First-principles data

At the r2SCAN level, LiMgAlF6 in P42nm shows a shear modulus of 53 GPa and a Young's modulus of 134 GPa.

At the r2SCAN+U level, LiAlCr₄O₈ in F4̄3m shows a shear modulus of 87 GPa and a Young's modulus of 226 GPa.

At the r2SCAN level, LaZnO in R3̄m shows a shear modulus of 28 GPa and a Young's modulus of 74 GPa.

At the r2SCAN level, CaLa(O₂)₂F in Cmcm shows a shear modulus of 44 GPa and a Young's modulus of 114 GPa.